First-principles data

| formula | space group | system | method | unit-cell edge length a [Å] | unit-cell edge length b [Å] | unit cell dimension c [Å] | ρ_calc [g cm⁻³] | mean nearest-neighbour distance [Å] | shortest O–X distance (X in the first shell) [Å] |
|---|---|---|---|---|---|---|---|---|---|
| TaNbO5 | #25 | (001) plane strained biaxially by +1% | GGA-PBE | 3.888 | 7.466 | 6.204 | 6.526 | 1.939 | 1.883 |